Computed values

Task: estimate the r2SCAN+rVV10//rev-vdW-DF2 result for RuCl2(CO)2(ads) → RuCl2(CO)(ads) + CO(ads) on Cl-covered Ru(0001), initial Cl coverage 5.9 atoms nm⁻² (1.02 nm² cell) (remark: the same calculation in rev-vdW-DF2 missed its lab check on clean surfaces' barriers; an adsorbed state may be short-lived; the barrier may be too high, as the path starts above the reactants' lowest state; the saddle has no imaginary mode on a rigid slab; the barrier may be too low, as DFT didn't follow the whole path; an earlier saddle may be higher).
Answer: reverse activation barrier from the separately adsorbed products 1.52 eV

Q: What does HSE06-D3(BJ)//r2SCAN+rVV10 give for the reaction AsH3(g) → AsH2* + H* (dissociative adsorption) at the two atoms of one dimer (bare Ge and bare Ge) on clean Si0.75Ge0.25(001)-2×1, strained to the lattice of Si (−1.0%) (2.36 nm² cell) (remark: not checked against measurements; one random arrangement of the alloy; the adsorbed state is at another site)?
A: The adsorption energy before reaction (negative if bound) is -1.17 eV.

Q: What does transition-state theory on optB88-vdW//r2SCAN+rVV10 give for the reaction Ru(chd)(CO)3 → Ru(CO)3* + chd* (Ru(chd)(CO)3 = tricarbonyl(1,3-cyclohexadiene)ruthenium) on Cu(111) (clean surface) (0.88 nm² cell, gas at 10 Pa) (remark: r2SCAN+rVV10 missed its lab check on sticking probabilities; a lower path may exist; a lower, reacted state exists; crowded by its periodic images; the product can fall back, so it assumes a further step that takes 1 s)?
A: The log10 of the site-normalised net rate (s⁻¹) at 150 °C, parallel reactions not considered is 2.0, the log10 of the site-normalised net rate (s⁻¹) at 250 °C, parallel reactions not considered is -0.8, the log10 of the site-normalised net rate (s⁻¹) at 350 °C, parallel reactions not considered is -2.7 and the log10 of the site-normalised net rate (s⁻¹) at 450 °C, parallel reactions not considered is -4.0.

Q: What does r2SCAN give for interstitial H next to interstitial O in diamond cubic Si (Fd-3m) (charge -1, Cs symmetry, local vibrational mode: the 2nd highest of 5, an asymmetric Si-O-Si stretch)?
A: The ν_harm is 1072 cm-1, the harmonic mode frequency ω (64-site supercell, Brillouin zone sampled at one point) is 1058 cm-1, the harmonic vibrational frequency with ¹⁸O substituted for ¹⁶O at the defect O atom is 1024 cm-1 and the harmonic wavenumber for ²⁸Si → ³⁰Si substitution at a site 1.60 Å from the O atom of the defect is 1065 cm-1.

Task: estimate the ωB97M-V/C-PCM//B3LYP-D4 result for the reaction of H3PO4 with B(OH)2–NHSiH3 (model compound for SiBN) that cleaves the B–N linkage in aqueous solution (3 further explicit waters, etchant at 1 mol/L, associative path) (remark: this method missed its lab check).
Answer: free energy of the pre-reaction complex with respect to the isolated reactants at 25 °C 18.1 kJ/mol, ΔG_TS1 relative to the sum of the isolated reactants (B–O bond making, T = 25 °C) 53.8 kJ/mol, relative Gibbs energy of the intermediate adduct (25 °C, separated reactants taken as zero) 6.9 kJ/mol, Gibbs energy at 25 °C of the second transition state, where the boron–nitrogen bond breaks, referenced to infinitely separated reactants 24.5 kJ/mol and G_rel of the product complex (25 °C, reference: infinitely separated reactants) -2.9 kJ/mol

Q: What does DLPNO-CCSD(T)/CBS//B3LYP-D4 plus ωB97M-V/SMD solvation with no outer waters and a literature proton hydration energy give for the dissociation step [CoF2(H2O)4]⁺ = [CoF2(OH)(H2O)3] + H⁺ (aqueous) (remark: the same calculation in ωB97M-V/SMD missed its lab check; the method's mean absolute error on like measurements is 4.4 log units; a closed shell was kept, though an open one is lower)?
A: The pK_a at 25 °C is 1.8.

Task: estimate the PBEsol on HSE06 geometries result for B on Si's site in HfSiO4 (I41/amd) (charge 0, spin 1/2, about Cs symmetry, nucleus: Hf with 8 O at 2.12 to 2.31 Å, 4.42 Å from the atom with the most spin).
Answer: local spin population from Voronoi analysis -0.001 electrons

Q: What does r2SCAN give for the coincidence interface of Ir(111) with Ta-terminated WC-type TaN(0001) (matched at 16:13 surface cells, rotated by 13.9°, TaN strained by 2.7% and 2.7%) (remark: an idealized interface)?
A: The shortest Ir-N distance across the interface is 3.61 Å and the shortest Ir-Ta distance across the interface is 2.50 Å.

Task: estimate the PBEsol result for the Σ3 (111)[1-10] symmetric tilt grain boundary in fluorite NiSi2 (remark: not checked against measurements).
Answer: grain boundary energy 0.862 J m⁻²

Task: estimate the transition-state theory on HSE06-D3(BJ)//r2SCAN+rVV10 result for the reaction MoF6 → MoF5* + F* at a full inhibitor layer of acetylacetone (enol) (bound by Hacac → C5H7O2* + H*; 0.7 per nm²) on amorphous SiO2 surface bearing 4.1 OH groups per nm² (1.45 nm² cell, gas at 10 Pa) (remark: not checked against measurements; from a constrained structure, not a true saddle; one patch of a glass that a learned potential made; the slab has a lower form; with estimated vibrations).
Answer: log10 k_fwd (k_fwd in s⁻¹, adsorbed reactant) at 400 °C 4.4

Task: estimate the transition-state theory on CCSD(T)//PBE0-D3(BJ) with Lindemann falloff result for the gas-phase reaction CH3NHCH2CH2N(CH3)CH3 → CH3N(CH3)CHCH2 + CH3NH2 (remark: the same calculation in ωB97M-V missed its lab check on main-group rates).
Answer: log₁₀ of the unimolecular rate constant k_uni (s⁻¹) at 300 °C in 100 Pa of N2 -11.5

Q: What does LAK on r2SCAN geometries give for an O atom (bonded to 2 Ga and 1 Zn; 3.17 Å from the defect) at interstitial H (charge +1; as a hydroxyl; nearest metals Zn at 2.2 Å, Zn at 2.4 Å, Zn at 2.5 Å, Ga at 2.7 Å and Zn at 2.9 Å) in amorphous Ga-Zn-O with Ga:Zn = 2:1 (remark: such values missed their lab check; a learned potential made the glass)?
A: The ¹⁷O quadrupole coupling constant (C_Q) is 5.40 MHz.